Computed values

| Compound | Space group | Case | Theory | ΔE (vs. R3m phase) [meV per atom] |
|---|---|---|---|---|
| 2H-carborundum | P63mc | initial structure: wurtzite | DFT-PBEsol | 2.44 |